{"compound": "CsKBe2O3", "space_group": "C2/m, monoclinic", "method": "r2SCAN meta-GGA", "net magnetic moment μ [μ_B/atom]": 0.00}
{"compound": "KLaTi2O6", "space_group": "R3, rhombohedral", "method": "r2SCAN meta-GGA", "net magnetic moment μ [μ_B/atom]": 0.00}
{"compound": "Li4CaCdO4", "space_group": "P-3m1, trigonal", "method": "r2SCAN+rVV10", "net magnetic moment μ [μ_B/atom]": 0.00}
{"compound": "RbLuOF2", "space_group": "P4/mmm, tetragonal", "method": "r2SCAN+rVV10", "net magnetic moment μ [μ_B/atom]": 0.00}
{"compound": "Tm4MgS7", "space_group": "Cm", "method": "r2SCAN meta-GGA", "remark": "4f moments left out", "net magnetic moment μ [μ_B/atom]": 0.00}
{"compound": "K2AlH5", "space_group": "P4/mmm", "method": "HSE06 hybrid DFT", "net magnetic moment μ [μ_B/atom]": 0.00}
{"compound": "Rh2Al3", "space_group": "P-3m1, trigonal", "method": "r2SCAN meta-GGA", "net magnetic moment μ [μ_B/atom]": 0.00}
{"compound": "Ca5IrSi2", "space_group": "Fmmm, orthorhombic", "method": "r2SCAN meta-GGA", "net magnetic moment μ [μ_B/atom]": 0.00}
{"compound": "Re2CoRu", "space_group": "Pmm2, orthorhombic", "method": "r2SCAN meta-GGA", "net magnetic moment μ [μ_B/atom]": 0.00}
{"compound": "Cr2TiO4F2", "space_group": "P4_2/mnm, tetragonal", "method": "DFT (PBE)", "net magnetic moment μ [μ_B/atom]": 0.00}
{"compound": "Y(OH)3·H2O", "space_group": "Pmn21", "method": "r2SCAN+rVV10", "net magnetic moment μ [μ_B/atom]": 0.00}
{"compound": "lacunar spinel GaTa4Se8", "method": "r2SCAN meta-GGA", "net magnetic moment μ [μ_B/atom]": 0.00}
{"compound": "HgAu2S2", "space_group": "Ibam, orthorhombic", "method": "r2SCAN+rVV10", "net magnetic moment μ [μ_B/atom]": 0.00}
{"compound": "Cu2ZnHfTe4", "space_group": "P-42m, tetragonal", "method": "HSEsol", "net magnetic moment μ [μ_B/atom]": 0.00}
{"compound": "CuTeSBr", "space_group": "P2_1/c, monoclinic", "method": "r2SCAN+rVV10", "net magnetic moment μ [μ_B/atom]": 0.00}
{"compound": "FeO2H", "space_group": "Pnnm", "method": "r2SCAN meta-GGA", "net magnetic moment μ [μ_B/atom]": 0.00}
{"compound": "lead selenide", "space_group": "P4/nmm, tetragonal", "method": "r2SCAN+rVV10", "net magnetic moment μ [μ_B/atom]": 0.00}
{"compound": "Zn2CoO3", "space_group": "Cmc2_1, orthorhombic", "method": "r2SCAN meta-GGA", "net magnetic moment μ [μ_B/atom]": 0.00}
{"compound": "manganese molybdate", "space_group": "I4_1/a, tetragonal", "method": "r2SCAN+U+rVV10", "net magnetic moment μ [μ_B/atom]": 0.00}
{"compound": "RbZn2Sb2", "space_group": "I4/mmm", "method": "r2SCAN+rVV10", "net magnetic moment μ [μ_B/atom]": 0.00}
{"compound": "KMg2Cd2P3", "space_group": "R-3m", "method": "r2SCAN+rVV10", "net magnetic moment μ [μ_B/atom]": 0.00}
{"compound": "InPaO4", "space_group": "C2/c, monoclinic", "method": "r2SCAN+rVV10", "net magnetic moment μ [μ_B/atom]": 0.00}
{"compound": "Sr2SmAlO5", "space_group": "Fmmm, orthorhombic", "method": "HSE06 hybrid DFT", "remark": "4f moments left out", "net magnetic moment μ [μ_B/atom]": 0.00}
{"compound": "K4Cu3O6", "space_group": "C2/m", "method": "r2SCAN meta-GGA", "net magnetic moment μ [μ_B/atom]": 0.08}
{"compound": "Cs4Cd2TeSe3", "space_group": "Cm", "method": "r2SCAN+rVV10", "net magnetic moment μ [μ_B/atom]": 0.00}
{"compound": "scandium arsenate", "space_group": "P4/nbm, tetragonal", "method": "r2SCAN meta-GGA", "net magnetic moment μ [μ_B/atom]": 0.00}
{"compound": "Pt7Ga3", "space_group": "C2/m", "method": "DFT (PBE)", "net magnetic moment μ [μ_B/atom]": 0.00}
{"compound": "defect chalcopyrite cadmium indium telluride", "method": "r2SCAN+rVV10", "net magnetic moment μ [μ_B/atom]": 0.00}
{"compound": "ZrTa3N2", "space_group": "P31m, trigonal", "method": "r2SCAN meta-GGA", "net magnetic moment μ [μ_B/atom]": 0.00}
{"compound": "CoNi3Zn2Al2", "space_group": "P4/mmm, tetragonal", "method": "r2SCAN meta-GGA", "net magnetic moment μ [μ_B/atom]": 0.00}
{"compound": "U2As3Se", "space_group": "P4mm, tetragonal", "method": "r2SCAN meta-GGA", "net magnetic moment μ [μ_B/atom]": 0.00}
{"compound": "Rb2MnAs2", "space_group": "Ibam, orthorhombic", "method": "r2SCAN meta-GGA", "remark": "the magnetic order is undecided", "net magnetic moment μ [μ_B/atom]": 0.60}